First-principles data

r2SCAN+rVV10 predicts that the reaction [C2H3O2]* + CoCp2 → C5H5* + [C2H3O2]Co(C5H5)* (CoCp2 = bis(cyclopentadienyl)cobalt) at a full inhibitor layer of acetic acid (bound by AcOH → C2H3O2* + ½ H2; 6.8 per nm²) on bare Co(0001) surface (1.47 nm² cell) (remark: not checked against measurements; a structure isn't fully relaxed; from a constrained structure, not a true saddle) has a transition-state energy (relative to the separated reactants) of 3.31 eV and an activation barrier (from the adsorbed state) of 3.66 eV.

r2SCAN+rVV10 gives the reaction Hf(MeCp)2Me(OMe) → Hf(MeCp)2Me* + OMe* (Hf(MeCp)2Me(OMe) = methoxo(methyl)bis(methylcyclopentadienyl)hafnium) on clean (001) surface of C54-TiSi₂ (1.57 nm² cell) (remark: not checked against measurements; other bonds change too; the slab has a lower form) a reaction energy (from the separated reactants to the adsorbed products, with the surface annealed) of -2.05 eV.

transition-state theory on r2SCAN+rVV10 predicts that the reaction [C6H5O]* + MoCl5 → Cl* + [C6H5O]MoCl4 at a full inhibitor layer of phenol (bound by phenol + OH* → C6H5O* + H2O; 4.1 per nm²) on amorphous SiO₂ surface with an OH density of 4.1 nm⁻² (1.45 nm² cell, gas at 10 Pa) (remark: not checked against measurements; one patch of a glass that a learned potential made; the slab has a lower form; with estimated vibrations) has a log10 of the net rate per site in s⁻¹, ignoring competing reactions (250 °C) of -20.3, a log10 of the net rate per site in s⁻¹, ignoring competing reactions (400 °C) of -15.9 and a log10 of the net rate per site in s⁻¹, ignoring competing reactions (550 °C) of -13.1.

transition-state theory on r2SCAN+rVV10 gives the reaction Ru(PhEt)* + H2 → Ru(PhEt)(H2) (which leaves the surface, with the co-reactant's H-H bond parted) on amorphous Si3N4 with 4.3 NH2 and 4.3 NH per nm², carrying the product of Ru(PhEt)(Et-chd) → Ru(PhEt)* + Et-chd (1.16 nm² cell, gas at 10 Pa) (remark: not checked against measurements; a higher saddle may lie on the way; a lower path may exist; a spin crossing wasn't calculated; a structure isn't fully relaxed; an upper limit; includes a rearrangement of the surface; its edge-sharing tetrahedra may be unusually reactive; its electronic state is in doubt; one patch of a glass that a learned potential made; the final products' energy is unknown; the precursor's own reaction is doubtful; the reference surface relaxed to a lower form; the slab has a lower form; the surface rearranged as it relaxed) a log10 of the net rate per site in s⁻¹, ignoring competing reactions (150 °C) of -1.5, a log10 of the net rate per site in s⁻¹, ignoring competing reactions (250 °C) of -0.6, a log10 of the net rate per site in s⁻¹, ignoring competing reactions (350 °C) of 0.1 and a log10 of the net rate per site in s⁻¹, ignoring competing reactions (450 °C) of 0.5.

optB88-vdW//r2SCAN+rVV10 predicts that H2 adsorbed on amorphous MoO3 with 4.1 OH per nm² (a model of molybdenum's native oxide), carrying the product of O-H* + Ru(acac)2(CO)2 → O-Ru(acac)(CO)2* + Hacac (1.46 nm² cell) (remark: not checked against measurements; one patch of a glass that a learned potential made; the precursor's own reaction is doubtful) has a molecular adsorption energy (negative if bound) of -0.06 eV.

transition-state theory on rev-vdW-DF2//r2SCAN+rVV10 predicts that the reaction RuO4 → RuO3* + O* at a full inhibitor layer of 1-octanethiol (bound by OctSH → C8H17S* + ½ H2; 5.7 per nm²), less one molecule per cell, on bare Ru(0001) (1.57 nm² cell, gas at 10 Pa) (remark: not checked against measurements; from a constrained structure, not a true saddle; its electronic state is in doubt; the reference layer relaxed to a lower form; with estimated vibrations) has a log10 of the forward rate per site in s⁻¹, ignoring the reverse reaction (250 °C) of 4.3.

transition-state theory on r2SCAN+rVV10 predicts that the reaction MoCl5 → MoCl4* + Cl* on amorphous Al2O3 with 7.2 F per nm² (1.11 nm² cell, gas at 10 Pa) (remark: this method missed its lab check on sticking probabilities; includes a rearrangement of the surface; one patch of a glass that a learned potential made; the adsorbed molecule has a nearly broken bond; the saddle may be that of another motion; the slab has a lower form; with estimated vibrations) has a log10 of the prefactor of the reaction from the adsorbed state in s⁻¹ (250 °C) of 12.1 and a log10 of the rate constant of the reaction from the adsorbed state in s⁻¹ (250 °C) of -0.3.

transition-state theory on r2SCAN+rVV10 predicts that the reaction MoO2(acac)* + H2 → MoHO(OH)(acac)* on a-Ta₂O₅ (4.7 OH/nm²) bearing O-MoO₂(acac)* formed by O-H* + MoO₂(acac)2 → O-MoO₂(acac)* + Hacac (1.27 nm² cell, gas at 10 Pa) (remark: not checked against measurements; one patch of a glass that a learned potential made; the precursor's own reaction is doubtful; the product can fall back, so it assumes a further step that takes 1 s; the reference surface relaxed to a lower form; the slab has a lower form; with estimated vibrations) has a log10 of the net rate per site in s⁻¹, ignoring competing reactions (150 °C) of -20.6, a log10 of the net rate per site in s⁻¹, ignoring competing reactions (250 °C) of -18.8, a log10 of the net rate per site in s⁻¹, ignoring competing reactions (350 °C) of -17.6 and a log10 of the net rate per site in s⁻¹, ignoring competing reactions (450 °C) of -16.7.